Calculated properties

Compound	System	Theory	Remark	Solution energy (taking up bixbyite Sc2O3 and giving off monoclinic HfO2) [eV per Sc]
vacuum-separated HfO2 (101) slab containing 6 cation planes and constructed from the tetragonal structure (space group P42/nmc)	indexed with a = 3.6 Å, b = 3.6 Å, c = 5.2 Å, clean slab, 2 Hf replaced by Sc in the middle layers, with 1 O vacancy, per 45 Å² cell	one-shot HSE06 on r2SCAN+rVV10 orbitals and geometries	not checked against measurements; includes the doped film's leaving its phase	-0.377